{"compound": "wurtzite GaN", "space_group": "P63mc", "system": "Ca on Ga's site next to Sc on Ga's site", "method": "DFT-HSE06", "remark": "shallow levels aren't counted", "maximum stable defect charge q [e]": 1, "min. stable charge state [e]": -1}
{"compound": "half-Heusler TbNiSb(100) slab", "space_group": "F-43m", "system": "TbSb termination above Ni", "method": "DFT-r2SCAN", "work function φ [eV]": 3.07}
{"compound": "Y2Cu2In intermetallic", "space_group": "P4/mbm", "system": "(110) face, half a layer of Y termination above 2 In", "method": "DFT-r2SCAN", "work function φ [eV]": 3.86}
{"compound": "Cd2ZnSe2S(110) slab", "space_group": "Cmc2_1", "system": "ZnS termination above CdSe, from the bulk band edges", "method": "DFT-HSE06", "EA [eV]": 4.34}
{"compound": "tin(IV) oxide", "system": "interstitial lithium (Li_{i}) diffusion, rutile, +1 charge state", "method": "CCSD(T) embedded in RPA+", "remark": "this method missed its lab check", "migration barrier along [0 0 1] [eV]": 0.14}
{"compound": "SnS2O6F2", "space_group": "P21/c", "method": "r2SCAN+rVV10", "electron affinity (EA) of a single layer [eV]": 2.25, "monolayer thickness excluding van der Waals radii [angstrom]": 4.47, "basal spacing of the crystal [angstrom]": 4.81, "shortest distance between atoms in adjacent layers [angstrom]": 2.66}
{"compound": "Zr2Ga3 intermetallic", "space_group": "Fdd2", "system": "v_{Zr}^{0}, zirconium-rich environment", "method": "DFT-r2SCAN", "formation energy before geometry optimization [eV]": 3.53, "total magnetic moment change ΔM [Bohr magnetons]": 0.0}
{"compound": "erbium iron silicide (ErFe2Si2)", "space_group": "I4/mmm", "system": "(001) face, half a layer of Er termination above Si", "method": "DFT-r2SCAN", "surface energy per unit area [J/m2]": 2.19}
{"compound": "lithium samarium antimonide (Li3SmSb2)", "space_group": "P-3m1", "system": "Li_{i}", "method": "DFT-HSE06", "remark": "4f levels left out", "ε(1+/0) − E_v [eV]": 0.07, "donor ionization energy (1+/0) [eV]": 0.00}
{"compound": "breyite (monocalcium silicate)", "system": "N_{O}, on the 2i (0.45, 0.69, 0.86) site", "method": "DFT-HSE06", "emission FWHM at 300 K for electron capture in charge state 0 [eV]": 0.84}
{"compound": "yttrium iron gallium carbide (Y2FeGaC)", "space_group": "P4/mmm", "system": "(110) face, half a layer of Y termination above FeGaC", "method": "DFT-r2SCAN", "work function φ [eV]": 2.76}
{"compound": "CuIn2PS2", "space_group": "I-4m2", "system": "Mg on Cu's site, in the growth that favours it most", "method": "r2SCAN with HSE06 band edges", "defect formation energy at mid-gap [eV]": -0.12}
{"compound": "CuNiSbS3", "space_group": "P2_12_12_1", "system": "v_{S}, Wyckoff site 4a, (x, y, z) = (0.21, 0.13, 0.91), atomic chemical potentials minimizing the defect formation energy", "method": "r2SCAN with HSE06 band edges", "remark": "further charges may be stable", "formation energy E_f of the defect with charge +2 for a Fermi level at the top of the valence band [eV]": 1.76, "formation energy E_f of the defect with charge +1 for a Fermi level at the top of the valence band [eV]": 0.94, "formation energy E_f of the defect with charge 0 for a Fermi level at the top of the valence band [eV]": 1.38}
{"compound": "vanadium chromium germanide (V2CrGe)", "space_group": "P4_2/mmc", "system": "(101) face, 2 Ge termination above VCr and, on the other side, VCr termination above 2 V", "method": "DFT-r2SCAN", "γ_avg [J/m2]": 2.48, "mean tensile surface stress averaged over in-plane directions [N/m]": 1.1}
{"compound": "MgBeSi2P4", "space_group": "I-4", "system": "Al_{Be}", "method": "DD-RSH-CAM", "ε(1+/0) − E_v [eV]": 2.04, "donor ionization energy (1+/0) [eV]": 0.05}
{"compound": "BiCuOTe", "space_group": "P4/nmm", "system": "(101) surface, ending in Bi over CuO", "method": "DFT-r2SCAN", "surface energy per unit area [J/m2]": 0.37}